Calculated properties

Within GGA-PBE, orthorhombic tridymite (silica) in #20 (uniaxially strained by -4.5% along [010], zero transverse strain) (remark: doubtful) is found to have a hole mass (harmonic mean over directions) of 2.215 m_e.

CsKPtCl3Br3 in #160 was studied in GGA-PBE (remark: doubtful), where its hole mass (harmonic mean over directions) equals 1.892 m_e.

Zn5S4Se in R3m was studied in PBE+D3(BJ), where its hole mass (harmonic mean over directions) equals 0.418 m_e.

Within GGA-PBE, Na2LiS3 in Amm2 (+2% biaxial strain in the (001) plane, other dimensions held) is found to have a hole mass (harmonic mean over directions) of 0.931 m_e.

Within LDA, ScInGa2O6 in #146 (under biaxial strain of +0.75% in the (0001) plane) is found to have a hole mass (harmonic mean over directions) of 2.050 m_e.

HfZr3O8 in #111 was studied in r2SCAN+D3(BJ) (remark: doubtful), where its hole mass (harmonic mean over directions) equals 1.533 m_e.

Sr2SnS4 in Ama2 (+1% uniaxial strain along [100]) was studied in r²SCAN (remark: doubtful), where its hole mass (harmonic mean over directions) equals 1.361 m_e.

CdGa2GeN4 in #82 (under biaxial strain of +0.75% in the (001) plane) was studied in WC, where its hole mass (harmonic mean over directions) equals 0.300 m_e.

Within GFN1-xTB (tight binding), SnSi4C5 in #160 is found to have a hole mass (harmonic mean over directions) of 1.529 m_e.

InGaS2 in #187 (+2% biaxial (0001) strain at constant perpendicular cell length) was studied in PBE+D3(BJ), where its hole mass (harmonic mean over directions) equals 0.321 m_e, its energy relative to the unstrained cell equals 5.946 meV/atom and its mean in-plane stress, positive in tension equals 2.131 GPa.

rhombohedral BiAlO3 in R3c (+2.4% uniaxial strain along [0001], other dimensions held) was studied in PW91, where its hole mass (harmonic mean over directions) equals 2.083 m_e.

Pb2CuTeO6 in #87 (under biaxial strain of -1% in the (001) plane) was studied in PBE+U, where its hole mass (harmonic mean over directions) equals 0.677 m_e and its largest spin moment on one atom equals 0.708 μB.

Within GGA-PBEsol, ScInN2 in #164 is found to have a hole mass (harmonic mean over directions) of 0.404 m_e and an energy relative to the P3m1 order of -9.779 meV/atom.

Li4FeF7 in #216 was studied in r²SCAN (remark: doubtful), where its hole mass (harmonic mean over directions) equals 4.892 m_e.

Within GGA-PBE, lead zirconate in #99 (+3.6% biaxial (100) strain at constant perpendicular cell length) (remark: doubtful) is found to have a hole mass (harmonic mean over directions) of 0.650 m_e.

Ga4AlAs5 in #160 was studied in GGA-PBE, where its hole mass (harmonic mean over directions) equals 0.065 m_e.